DFT results

isolated slab with 6 metal-atom layers built from bulk P21/c Hf₀.₅Zr₀.₅O₂ in the (010) orientation, Hf planes alternating with Zr planes, no capping or adsorbates by HSE06 on r2SCAN+rVV10 geometries (remark: not checked against measurements; the k-mesh can miss a band edge) => ionisation potential averaged over the two faces 9.01 eV, χ (mean of both faces) 3.77 eV, calculated Eg (counting any surface states) 5.24 eV
a free-standing (100) film of 4 cation layers cut from polar orthorhombic (Pca21) HfO2, polar axis c, with 2 H2O taken up on each face per 25 Å² cell by HSE06 on r2SCAN+rVV10 geometries (remark: this method missed its lab check; sensitive to the arrangement of H; the k-mesh can miss a band edge) => mean bulk-based ionization potential (IP) of the top and bottom surfaces 6.62 eV
isolated slab with 8 metal-atom layers built from bulk P21/c ZrO₂ in the (-111) orientation, exchange of one O for 2 F on both faces, 4 per face per 44 Å² cell by r2SCAN+rVV10 (remark: not checked against measurements; the k-mesh can miss a band edge) => ionisation potential averaged over the two faces 9.54 eV, χ (mean of both faces) 5.36 eV, calculated Eg (counting any surface states) 4.18 eV